Computed values

Calculations on the (011̄2) surface of TiTa₂C₃ (titanium tantalum carbide) (space group P3̄m1) (slab: large) with the study of adsorption in BEEF-vdW (on RPBE's structures) yield a σ_BEEF-vdW(ΔE_ads(H)) of 0.11 eV, a σ_BEEF-vdW(ΔE_ads(N)) of 0.14 eV and a spread of the difference between the H* and N* binding energies across the BEEF-vdW ensemble of 0.06 eV. Calculations on the (120) surface of Ti₂CuAuSi₂ (titanium copper gold silicide) (space group Pmn2₁) (slab: large) with the study of adsorption in BEEF-vdW (on RPBE's structures) yield a σ_BEEF-vdW(ΔE_ads(H)) of 0.06 eV. Calculations on the (101) surface of Hf₅ZrS₈ (hafnium zirconium sulfide) (space group Pm) with the study of adsorption in BEEF-vdW (on RPBE's structures) yield a σ_BEEF-vdW(ΔE_ads(H)) of 0.13 eV. Calculations on the (001) surface of Ti7TaAu8 (space group P4mm) (slab: large) with the study of adsorption in BEEF-vdW (on RPBE's structures) yield a σ_BEEF-vdW(ΔE_ads(H)) of 0.10 eV, a BEEF-vdW uncertainty in the adsorption energy of OH of 0.18 eV and a BEEF-vdW ensemble spread of the difference between the H* and OH* binding energies of 0.21 eV. Calculations on the (211) surface of Ni2B (space group I4/mcm) (slab: large) with the study of adsorption in BEEF-vdW (on RPBE's structures) yield a σ_BEEF-vdW(ΔE_ads(H)) of 0.08 eV. With the study of adsorption in BEEF-vdW (on RPBE's structures), we obtain for the (101̄) surface of ZrNbS₃ (zirconium niobium sulfide) (space group P2₁/m) (slab: large) a σ_BEEF-vdW(ΔE_ads(H)) of 0.08 eV, a σ_BEEF-vdW(ΔE_ads(N)) of 0.17 eV and a spread of the difference between the H* and N* binding energies across the BEEF-vdW ensemble of 0.11 eV. Calculations on the (111) surface of OsO2 (space group Pa-3) (slab: large) with the study of adsorption in BEEF-vdW (on RPBE's structures) yield a σ_BEEF-vdW(ΔE_ads(H)) of 0.12 eV, a σ_BEEF-vdW(ΔE_ads(S)) of 0.13 eV and a spread of the difference between the H* and S* binding energies across the BEEF-vdW ensemble of 0.05 eV. With the study of adsorption in BEEF-vdW (on RPBE's structures), we obtain for the (101̄2) surface of Cu-Zn-Al compound Cu₃Zn₂Al (space group P3̄m1) (slab: large) a σ_BEEF-vdW(ΔE_ads(H)) of 0.08 eV, a BEEF-vdW uncertainty in the adsorption energy of CO of 0.10 eV and a BEEF-vdW ensemble spread of the difference between the H* and CO* binding energies of 0.08 eV. With the study of adsorption in BEEF-vdW (on RPBE's structures), we obtain for the (100) surface of Co-Ga compound CoGa₂ (space group P4/mmm) (slab: large) a σ_BEEF-vdW(ΔE_ads(H)) of 0.09 eV, a σ_BEEF-vdW(ΔE_ads(S)) of 0.23 eV and a spread of the difference between the H* and S* binding energies across the BEEF-vdW ensemble of 0.20 eV. With the study of adsorption in BEEF-vdW (on RPBE's structures), we obtain for the (001) surface of Ti₃NbGaGe₇ (titanium niobium gallium germanide) (space group Imm2) a σ_BEEF-vdW(ΔE_ads(H)) of 0.08 eV, a σ_BEEF-vdW(ΔE_ads(N)) of 0.31 eV and a spread of the difference between the H* and N* binding energies across the BEEF-vdW ensemble of 0.27 eV. With the study of adsorption in BEEF-vdW (on RPBE's structures), we obtain for the (101̄0) surface of Li₂Zr₃Sn₃N (lithium zirconium tin nitride) (space group P6₃/mcm) (slab: large) a σ_BEEF-vdW(ΔE_ads(H)) of 0.16 eV. With the study of adsorption in BEEF-vdW (on RPBE's structures), we obtain for the (010) surface of BiPtTe (bismuth platinum telluride) (space group Pca2₁) a σ_BEEF-vdW(ΔE_ads(H)) of 0.11 eV, a BEEF-vdW uncertainty in the adsorption energy of CO of 0.13 eV and a BEEF-vdW ensemble spread of the difference between the H* and CO* binding energies of 0.10 eV. With the study of adsorption in BEEF-vdW (on RPBE's structures), we obtain for the (011) surface of Co₂NiGe₃ (cobalt nickel germanide) (space group Pnma) (slab: large) a σ_BEEF-vdW(ΔE_ads(H)) of 0.09 eV, a σ_BEEF-vdW(ΔE_ads(Cl)) of 0.10 eV and a spread of the difference between the H* and Cl* binding energies across the BEEF-vdW ensemble of 0.12 eV. With the study of adsorption in BEEF-vdW (on RPBE's structures), we obtain for the (001) surface of Fe-Zn-Ga compound Fe₄ZnGa (space group C2/m) (slab: large) a σ_BEEF-vdW(ΔE_ads(H)) of 0.06 eV, a σ_BEEF-vdW(ΔE_ads(N)) of 0.35 eV and a spread of the difference between the H* and N* binding energies across the BEEF-vdW ensemble of 0.32 eV. With the study of adsorption in BEEF-vdW (on RPBE's structures), we obtain for a (111)-oriented nickel disilicide surface (space group Fm3̄m) a σ_BEEF-vdW(ΔE_ads(H)) of 0.11 eV, a BEEF-vdW uncertainty in the adsorption energy of CO of 0.12 eV and a BEEF-vdW ensemble spread of the difference between the H* and CO* binding energies of 0.10 eV. Calculations on the (110) surface of Pd₂B (palladium boride) (space group Pnnm) with the study of adsorption in BEEF-vdW (on RPBE's structures) yield a σ_BEEF-vdW(ΔE_ads(H)) of 0.10 eV, a σ_BEEF-vdW(ΔE_ads(S)) of 0.11 eV and a spread of the difference between the H* and S* binding energies across the BEEF-vdW ensemble of 0.15 eV. Calculations on the (112̄0) surface of Zr-Ru-Ga compound ZrRu₄Ga₃ (space group R3̄m) with the study of adsorption in BEEF-vdW (on RPBE's structures) yield a σ_BEEF-vdW(ΔE_ads(H)) of 0.07 eV, a BEEF-vdW uncertainty in the adsorption energy of CO of 0.18 eV and a BEEF-vdW ensemble spread of the difference between the H* and CO* binding energies of 0.13 eV. Calculations on the (001) surface of NiCo₃Sn₆Te₆ (nickel cobalt tin telluride) (space group P1) with the study of adsorption in BEEF-vdW (on RPBE's structures) yield a σ_BEEF-vdW(ΔE_ads(H)) of 0.09 eV, a σ_BEEF-vdW(ΔE_ads(O)) of 0.35 eV and a spread of the difference between the H* and O* binding energies across the BEEF-vdW ensemble of 0.32 eV.